Computed values

r2SCAN predicts that rhombohedral PbIn<sub>2</sub>ZrO<sub>6</sub> (No. 155) (at 1.5 GPa) has a ΔV/V<sub>0</sub> of -1.089 %. PBE+D3(BJ) gives PbSnSb2 (R3m) (at 3 GPa) a ΔV/V<sub>0</sub> of -13.50 %. PBEsol gives tetragonal CsLaMoO<sub>5</sub> (No. 129) (at 6 GPa) a ΔV/V<sub>0</sub> of -12.64 %. LDA predicts that tetragonal ZnSc<sub>2</sub>SiO<sub>6</sub> (No. 87) (at 8 GPa) has a ΔV/V<sub>0</sub> of -3.573 %. PBEsol predicts that tetragonal HfTiSe<sub>4</sub> (No. 115) (at 4 GPa) has a ΔV/V<sub>0</sub> of -4.063 %. LDA predicts that MnTe (P63/mmc) (at 4 GPa) has a ΔV/V<sub>0</sub> of -4.400 %. PBEsol predicts that SiC (R3m) (at 3 GPa) has a ΔV/V<sub>0</sub> of -1.814 %. PBE+D3(BJ) gives rhombohedral NbReS<sub>2</sub>Se<sub>2</sub> (No. 160) (at 1 GPa) a ΔV/V<sub>0</sub> of -1.665 %. PBEsol gives rhombohedral Bi<sub>3</sub>Sb<sub>2</sub>Te<sub>5</sub> (No. 166) (at 1.5 GPa) a ΔV/V<sub>0</sub> of -2.874 %. PBEsol predicts that rhombohedral Ta<sub>2</sub>NbW<sub>2</sub>C<sub>5</sub> (No. 166) (at 10 GPa) has a ΔV/V<sub>0</sub> of -2.615 %. PBEsol gives CaCu5-type LaNi5 (P6/mmm) (at 8 GPa) a ΔV/V<sub>0</sub> of -4.531 %. PBE+D3(BJ) gives AlB3N2P2 (P3m1) (at 1.5 GPa) a ΔV/V<sub>0</sub> of -1.363 %. PBE predicts that rhombohedral Ga<sub>3</sub>Al<sub>2</sub>Sb<sub>5</sub> (No. 160) (at 3 GPa) has a ΔV/V<sub>0</sub> of -5.490 %. PBE gives HfTi6C7 (R-3m) (at 4 GPa) a ΔV/V<sub>0</sub> of -1.567 %. rev-vdW-DF2 predicts that hexagonal WReS<sub>4</sub> (No. 187) (at 4 GPa) has a ΔV/V<sub>0</sub> of -6.849 %. PBEsol gives PbBi5 (P-62m) (at 6 GPa) a ΔV/V<sub>0</sub> of -8.196 %.